compound & space group & theory & Debye temperature derived from elastic moduli [K] \\
\hline
Al4P3N & R3m & DFT (PBEsol) & 535.9 \\
rhombohedral VNbCB & R3m & DFT (PBEsol) & 766.1 \\